Calculated properties

At the r2SCAN + harmonic transition-state theory level, a Ga dangling bond (backed by three N) near the interface of SiO2 on the polar faces of GaN (0.7 Å into the GaN from interface 1, the Ga face, (0001), of GaN against SiO2, total charge 0, reaction: Ga-H + H2O → Ga-OH + H2) (remark: one path at one site in one model; an end point may not be fully relaxed; more than one step, with one saddle converged; only H's modes are counted, with one too many at the saddle; no tunnelling; not checked against measurements) shows a forward-rate isotope ratio, H over D, at T = 125 °C of 1.1 and a forward-rate isotope ratio, H over D, at T = 400 °C of 1.0.
According to r2SCAN + harmonic transition-state theory, an O₂Si-back-bonded Si dangling bond near the SiO2/Si(001) interface of model 2 (0.9 Å into the amorphous SiO2 from interface 1, total charge 0, reaction: Si-H + HCl → Si-Cl + H2) (remark: one path at one site in one model; only H's modes are counted; no tunnelling; not checked against measurements) has a forward-rate isotope ratio, H over D, at T = 125 °C of 2.5, a forward-rate isotope ratio, H over D, at T = 400 °C of 1.9, a deuterium kinetic isotope effect (k_H/k_D) for the backward reaction at 125 °C of 2.6 and a deuterium kinetic isotope effect (k_H/k_D) for the backward reaction at 400 °C of 2.2.
According to r2SCAN + harmonic transition-state theory, a regular Hf-O bond near the interface of amorphous HfO2 on amorphous In3GaZn2O8 (1.7 Å into the amorphous HfO2 from interface 1, total charge 0, reaction: among the atoms of Hf-O + H2, a step that breaks Zn-O and H-H and forms In-H, Zn-O and O-H) (remark: one path at one site in one model; a more direct path may be much lower; only H's modes are counted; no tunnelling; not checked against measurements) has a forward-rate isotope ratio, H over D, at T = 125 °C of 2.1, a forward-rate isotope ratio, H over D, at T = 400 °C of 1.9, a deuterium kinetic isotope effect (k_H/k_D) for the backward reaction at 125 °C of 2.4 and a deuterium kinetic isotope effect (k_H/k_D) for the backward reaction at 400 °C of 1.8.
According to r2SCAN + harmonic transition-state theory, oxygen vacancy (V_O) close to the interface between amorphous Al2O3 and amorphous InGa3Zn2O8 (1.2 Å into the amorphous Al2O3 from interface 1, total charge +1, reaction: H in the O vacancy → the vacancy + H on a nearby anion) (remark: one path at one site in one model; only H's modes are counted; no tunnelling; not checked against measurements) has a forward-rate isotope ratio, H over D, at T = 125 °C of 2.4, a forward-rate isotope ratio, H over D, at T = 400 °C of 1.8, a deuterium kinetic isotope effect (k_H/k_D) for the backward reaction at 125 °C of 4.4 and a deuterium kinetic isotope effect (k_H/k_D) for the backward reaction at 400 °C of 2.5.
At the r2SCAN + harmonic transition-state theory level, a dangling bond on a Si atom back-bonded to two Si atoms and one O atom near the HfO2/SiO2/Si(001) interface (model 2) (0.5 Å into the Si from interface 1, the upper (001) face of Si against SiO2, total charge +1, reaction: Si-H + H in a bond of the channel → bare Si + H2) (remark: one path at one site in one model; only H's modes are counted; no tunnelling; the same calculation in HSE06 missed its lab check) shows a forward-rate isotope ratio, H over D, at T = 125 °C of 2.2, a forward-rate isotope ratio, H over D, at T = 400 °C of 1.7, a deuterium kinetic isotope effect (k_H/k_D) for the backward reaction at 125 °C of 2.2 and a deuterium kinetic isotope effect (k_H/k_D) for the backward reaction at 400 °C of 2.1.
According to r2SCAN + harmonic transition-state theory, a Si dangling bond back-bonded to three Si atoms near the HfO2/Si(001) interface (0.6 Å into the Si from interface 1, the upper (001) face of Si against HfO2, total charge 0, reaction: Si-H → H in one of that atom's back bonds) (remark: one path at one site in one model; only H's modes are counted; no tunnelling; the same calculation in HSE06 missed its lab check) has a forward-rate isotope ratio, H over D, at T = 125 °C of 1.8 and a forward-rate isotope ratio, H over D, at T = 400 °C of 1.6.
At the r2SCAN + harmonic transition-state theory level, near-interfacial V_O in model 2 of an amorphous SiO2/InGaZnO4 bilayer, both layers amorphous (5.4 Å into the amorphous SiO2 from interface 1, total charge 0, reaction: Si-Si + HCl → Si-Cl + H-Si) (remark: one path at one site in one model; may include a change elsewhere in the stack; only H's modes are counted; no tunnelling; not checked against measurements) shows a forward-rate isotope ratio, H over D, at T = 125 °C of 1.8, a forward-rate isotope ratio, H over D, at T = 400 °C of 1.6, a deuterium kinetic isotope effect (k_H/k_D) for the backward reaction at 125 °C of 2.5 and a deuterium kinetic isotope effect (k_H/k_D) for the backward reaction at 400 °C of 1.8.
According to r2SCAN + harmonic transition-state theory, a near-interface N dangling bond back-bonded to three Ga for Si3N4 on polar GaN faces (0.8 Å into the GaN from interface 2, the N face, (000-1), of GaN against Si3N4, total charge +1, reaction: N-H + H on an anion → bare N + H2) (remark: one path at one site in one model; more than one step, with one saddle converged; only H's modes are counted; no tunnelling; not checked against measurements) has a forward-rate isotope ratio, H over D, at T = 125 °C of 8.4 and a forward-rate isotope ratio, H over D, at T = 400 °C of 3.2.
According to r2SCAN + harmonic transition-state theory, a regular Si-O bond near the interface of amorphous La2O3 on amorphous SiO2 (2.7 Å into the amorphous SiO2 from interface 1, total charge 0, reaction: Si-O + a free H atom → Si• + H-O) (remark: one path at one site in one model; an end point may not be fully relaxed; may include a change elsewhere in the stack; more than one step, with one saddle converged; the path dips below its start; only H's modes are counted, with one too many at the saddle; no tunnelling; not checked against measurements) has a forward-rate isotope ratio, H over D, at T = 125 °C of 0.2 and a forward-rate isotope ratio, H over D, at T = 400 °C of 0.5.
According to r2SCAN + harmonic transition-state theory, a Si dangling bond back-bonded to three Si atoms near the Al2O3/Si(001) interface (0.5 Å into the Si from interface 2, the lower (001) face of Si against Al2O3, total charge 0, reaction: Si• + H2 → Si-H + H) (remark: one path at one site in one model; the released atom ends up bonded, not free; only H's modes are counted; no tunnelling; the same calculation in HSE06 missed its lab check) has a forward-rate isotope ratio, H over D, at T = 125 °C of 5.0, a forward-rate isotope ratio, H over D, at T = 400 °C of 2.9, a deuterium kinetic isotope effect (k_H/k_D) for the backward reaction at 125 °C of 3.6 and a deuterium kinetic isotope effect (k_H/k_D) for the backward reaction at 400 °C of 2.1.
At the r2SCAN+rVV10 + harmonic transition-state theory level, an O vacancy near the a-Al2O3/monolayer-WSe2 interface (1.7 Å into the amorphous Al2O3 from interface 1, total charge +1, reaction: H in the O vacancy → the vacancy + H on a nearby anion) (remark: one path at one site in one model; may include a change elsewhere in the stack; only H's modes are counted; no tunnelling; not checked against measurements) shows a forward-rate isotope ratio, H over D, at T = 125 °C of 2.3, a forward-rate isotope ratio, H over D, at T = 400 °C of 1.7, a deuterium kinetic isotope effect (k_H/k_D) for the backward reaction at 125 °C of 4.4 and a deuterium kinetic isotope effect (k_H/k_D) for the backward reaction at 400 °C of 2.4.
According to r2SCAN + harmonic transition-state theory, a Si DB (Si_3 back-bonded) near SiO2/Si0.75Ge0.25(001), with Si0.75Ge0.25 strained to Si (0.8 Å into the Si0.75Ge0.25 from interface 2, total charge 0, reaction: Si• + HCl → Si-Cl + H) (remark: one path at one site in one model; the released atom ends up bonded, not free; only H's modes are counted; no tunnelling; not checked against measurements) has a forward-rate isotope ratio, H over D, at T = 125 °C of 3.3, a forward-rate isotope ratio, H over D, at T = 400 °C of 2.1, a deuterium kinetic isotope effect (k_H/k_D) for the backward reaction at 125 °C of 2.2 and a deuterium kinetic isotope effect (k_H/k_D) for the backward reaction at 400 °C of 1.7.
At the r2SCAN + harmonic transition-state theory level, oxygen vacancy (V_O) close to the interface between amorphous Al2O3 and amorphous SiO2 (2.1 Å into the amorphous Al2O3 from interface 1, total charge +1, reaction: H in the O vacancy → the vacancy + H on a nearby anion) (remark: one path at one site in one model; only H's modes are counted; no tunnelling; not checked against measurements) shows a forward-rate isotope ratio, H over D, at T = 125 °C of 1.9 and a forward-rate isotope ratio, H over D, at T = 400 °C of 1.6.
According to r2SCAN + harmonic transition-state theory, an O vacancy near the interface of amorphous Al2O3 on amorphous InGaZnO4 (6.6 Å into the amorphous InGaZnO4 from interface 2, total charge +1, reaction: H in the O vacancy → the vacancy + H on a nearby anion) (remark: one path at one site in one model; only H's modes are counted; no tunnelling; not checked against measurements) has a forward-rate isotope ratio, H over D, at T = 125 °C of 2.0, a forward-rate isotope ratio, H over D, at T = 400 °C of 1.7, a deuterium kinetic isotope effect (k_H/k_D) for the backward reaction at 125 °C of 5.7 and a deuterium kinetic isotope effect (k_H/k_D) for the backward reaction at 400 °C of 2.8.
At the r2SCAN + harmonic transition-state theory level, an O vacancy near the interface between amorphous Al2O3 and bixbyite In2O3(001), Al2O3 on top (0.1 Å into the bixbyite In2O3 from interface 2, total charge +1, reaction: H in the O vacancy → the vacancy + H on a nearby anion) (remark: one path at one site in one model; may include a change elsewhere in the stack; only H's modes are counted; no tunnelling; not checked against measurements) shows a forward-rate isotope ratio, H over D, at T = 125 °C of 1.8, a forward-rate isotope ratio, H over D, at T = 400 °C of 1.6, a deuterium kinetic isotope effect (k_H/k_D) for the backward reaction at 125 °C of 5.5 and a deuterium kinetic isotope effect (k_H/k_D) for the backward reaction at 400 °C of 2.7.
According to r2SCAN + harmonic transition-state theory, a Si dangling bond (backed by two Si and one O) near the interface of Hf0.5Zr0.5O2/SiO2 on Si(001) (0.5 Å into the Si from interface 4, the lower (001) face of Si against SiO2, total charge 0, reaction: Si• + H2 → Si-H + H) (remark: one path at one site in one model; the released atom ends up bonded, not free; only H's modes are counted; no tunnelling; the same calculation in HSE06 missed its lab check) has a forward-rate isotope ratio, H over D, at T = 125 °C of 4.3, a forward-rate isotope ratio, H over D, at T = 400 °C of 2.7, a deuterium kinetic isotope effect (k_H/k_D) for the backward reaction at 125 °C of 4.1 and a deuterium kinetic isotope effect (k_H/k_D) for the backward reaction at 400 °C of 2.2.
At the r2SCAN + harmonic transition-state theory level, an O-vacancy defect near the Hf0.5Zr0.5O2(100) (orthorhombic)/SiO2 (amorphous) interface (1.8 Å into the amorphous SiO2 from interface 1, total charge +1, reaction: Si-H-Si → Si-Si + H on a nearby anion) (remark: one path at one site in one model; only H's modes are counted; no tunnelling; not checked against measurements) shows a forward-rate isotope ratio, H over D, at T = 125 °C of 2.1, a forward-rate isotope ratio, H over D, at T = 400 °C of 1.7, a deuterium kinetic isotope effect (k_H/k_D) for the backward reaction at 125 °C of 4.1 and a deuterium kinetic isotope effect (k_H/k_D) for the backward reaction at 400 °C of 2.5.
At the r2SCAN + harmonic transition-state theory level, three-coordinated Si bonded to one Ge, one O and one Si near the interface of HfO2/SiO2 on Si0.75Ge0.25(001) biaxially strained to Si (0.6 Å into the Si0.75Ge0.25 from interface 1, the upper (001) face of Si0.75Ge0.25 against SiO2, total charge 0, reaction: Si-H → bare Si + H on a nearby anion) (remark: one path at one site in one model; only H's modes are counted; no tunnelling; the same calculation in HSE06 missed its lab check) shows a forward-rate isotope ratio, H over D, at T = 125 °C of 0.7 and a forward-rate isotope ratio, H over D, at T = 400 °C of 0.9.
According to r2SCAN + harmonic transition-state theory, a regular As-As bond near the interface of Al2O3 on As-terminated In0.5Ga0.5As(001) (1.2 Å into the In0.5Ga0.5As from interface 1, the upper As-terminated (001) face of In0.5Ga0.5As against Al2O3, total charge +1, reaction: among the atoms of As-H-As, a step that breaks As-As and As-H and forms As-As, O-H and Al-O) (remark: one path at one site in one model; a more direct path may be much lower; more than one step, with one saddle converged; only H's modes are counted; no tunnelling; not checked against measurements) has a forward-rate isotope ratio, H over D, at T = 125 °C of 2.3 and a forward-rate isotope ratio, H over D, at T = 400 °C of 1.8.
According to r2SCAN + harmonic transition-state theory, an N vacancy near the interface of Si3N4 on Si(001) (0.1 Å into the Si from interface 1, total charge +2, reaction: H in the N vacancy → the vacancy + H on a nearby anion) (remark: one path at one site in one model; only H's modes are counted; no tunnelling; not checked against measurements) has a forward-rate isotope ratio, H over D, at T = 125 °C of 2.1 and a forward-rate isotope ratio, H over D, at T = 400 °C of 1.7.
According to r2SCAN + harmonic transition-state theory, oxygen vacancy (V_O) close to the interface between amorphous HfO2 and amorphous InGaZn4O7 (1.8 Å into the amorphous InGaZn4O7 from interface 1, total charge +1, reaction: H in the O vacancy → the vacancy + H on a nearby anion) (remark: one path at one site in one model; only H's modes are counted; no tunnelling; not checked against measurements) has a forward-rate isotope ratio, H over D, at T = 125 °C of 2.0 and a forward-rate isotope ratio, H over D, at T = 400 °C of 1.6.
At the r2SCAN + harmonic transition-state theory level, oxygen vacancy (V_O) close to the interface between amorphous HfO2 and amorphous InGaZnO4 (1.0 Å into the amorphous InGaZnO4 from interface 1, total charge +1, reaction: H in the O vacancy → the vacancy + H on a nearby anion) (remark: one path at one site in one model; may include a change elsewhere in the stack; only H's modes are counted; no tunnelling; not checked against measurements) shows a forward-rate isotope ratio, H over D, at T = 125 °C of 1.9 and a forward-rate isotope ratio, H over D, at T = 400 °C of 1.6.
According to r2SCAN + harmonic transition-state theory, a near-interface Si dangling bond with three C neighbours in SiO2 on the polar 4H-SiC surfaces (0.8 Å into the 4H-SiC from interface 1, the Si face, (0001), of 4H-SiC against SiO2, total charge 0, reaction: Si-H + HCl → Si-Cl + H2) (remark: one path at one site in one model; only H's modes are counted; no tunnelling; not checked against measurements) has a forward-rate isotope ratio, H over D, at T = 125 °C of 1.4, a forward-rate isotope ratio, H over D, at T = 400 °C of 1.2, a deuterium kinetic isotope effect (k_H/k_D) for the backward reaction at 125 °C of 1.1 and a deuterium kinetic isotope effect (k_H/k_D) for the backward reaction at 400 °C of 1.3.
At the r2SCAN + harmonic transition-state theory level, a Ga dangling bond with two As and one O back-bond near the Al2O3/Ga-terminated GaAs(001) interface (0.5 Å into the GaAs from interface 2, the lower cation-terminated (001) face of GaAs against Al2O3, total charge 0, reaction: Ga-H → bare Ga + H in a nearby bond) (remark: one path at one site in one model; only H's modes are counted; no tunnelling; not checked against measurements) shows a forward-rate isotope ratio, H over D, at T = 125 °C of 1.6, a forward-rate isotope ratio, H over D, at T = 400 °C of 1.5, a deuterium kinetic isotope effect (k_H/k_D) for the backward reaction at 125 °C of 1.6 and a deuterium kinetic isotope effect (k_H/k_D) for the backward reaction at 400 °C of 1.5.
According to r2SCAN + harmonic transition-state theory, a Si dangling bond back-bonded to three N atoms near the interface of Si3N4 on the polar faces of Al0.25Ga0.75N (1.0 Å into the amorphous Si3N4 from interface 2, the N face, (000-1), of Al0.25Ga0.75N against Si3N4, total charge +1, reaction: Si-H + H on an anion → bare Si + H2) (remark: one path at one site in one model; only H's modes are counted, with one too many at the saddle; no tunnelling; not checked against measurements) has a forward-rate isotope ratio, H over D, at T = 125 °C of 2.2 and a forward-rate isotope ratio, H over D, at T = 400 °C of 1.4.
According to r2SCAN + harmonic transition-state theory, normal Zr-O bond near the interface of a-ZrO2 on a-SiO2 (2.1 Å into the amorphous ZrO2 from interface 1, total charge 0, reaction: Zr-O + H2O → Zr-OH + H-O) (remark: one path at one site in one model; the bonds that change differ from those named; an end point may not be fully relaxed; may include a change elsewhere in the stack; more than one step, with one saddle converged; only H's modes are counted, with one too many at the saddle; no tunnelling; not checked against measurements) has a forward-rate isotope ratio, H over D, at T = 125 °C of 1.1 and a forward-rate isotope ratio, H over D, at T = 400 °C of 1.1.
At the r2SCAN + harmonic transition-state theory level, a regular O atom near the interface of amorphous Al2O3 on amorphous InGaZn4O7 (5.1 Å into the amorphous Al2O3 from interface 2, total charge +1, reaction: O-H → H on another O, sought towards the channel's middle) (remark: one path at one site in one model; only H's modes are counted; no tunnelling; not checked against measurements) shows a forward-rate isotope ratio, H over D, at T = 125 °C of 2.8 and a forward-rate isotope ratio, H over D, at T = 400 °C of 2.0.
According to r2SCAN + harmonic transition-state theory, oxygen vacancy (V_O) close to the interface between amorphous HfO2 and amorphous Al2O3 (0.9 Å into the amorphous HfO2 from interface 1, total charge +2, reaction: H in the O vacancy + H on a nearby anion → the vacancy + H2) (remark: one path at one site in one model; may include a change elsewhere in the stack; only H's modes are counted, with one too many at the saddle; no tunnelling; not checked against measurements) has a forward-rate isotope ratio, H over D, at T = 125 °C of 2.1 and a forward-rate isotope ratio, H over D, at T = 400 °C of 1.4.
At the r2SCAN + harmonic transition-state theory level, near-interface regular Ge-Ge bond in GeO2 on Ge(001) (1.1 Å into the Ge from interface 1, total charge 0, reaction: Ge-Ge + H2 → Ge-H + H-Ge) (remark: one path at one site in one model; the reactants have a lower arrangement; only H's modes are counted; no tunnelling; not checked against measurements) shows a forward-rate isotope ratio, H over D, at T = 125 °C of 3.7 and a forward-rate isotope ratio, H over D, at T = 400 °C of 2.6.
At the r2SCAN + harmonic transition-state theory level, a regular Si-O bond near the interface of monoclinic HfO2(001) on amorphous SiO2 (0.6 Å into the amorphous SiO2 from interface 1, total charge 0, reaction: Si-O + H2O → Si-OH + H-O) (remark: one path at one site in one model; the bonds that change differ from those named; only H's modes are counted; no tunnelling; not checked against measurements) shows a forward-rate isotope ratio, H over D, at T = 125 °C of 3.9, a forward-rate isotope ratio, H over D, at T = 400 °C of 2.5, a deuterium kinetic isotope effect (k_H/k_D) for the backward reaction at 125 °C of 3.0 and a deuterium kinetic isotope effect (k_H/k_D) for the backward reaction at 400 °C of 2.1.
At the r2SCAN + harmonic transition-state theory level, near-interface Si dangling bond (back bonds: 2 N, 1 O) in Si2N2O on Si(001) (3.4 Å into the amorphous Si2N2O from interface 2, total charge 0, reaction: Si-H → bare Si + H on a nearby anion) (remark: one path at one site in one model; a route with other bond changes is lower; only H's modes are counted; no tunnelling; not checked against measurements) shows a forward-rate isotope ratio, H over D, at T = 125 °C of 1.3, a forward-rate isotope ratio, H over D, at T = 400 °C of 1.3, a deuterium kinetic isotope effect (k_H/k_D) for the backward reaction at 125 °C of 1.7 and a deuterium kinetic isotope effect (k_H/k_D) for the backward reaction at 400 °C of 1.5.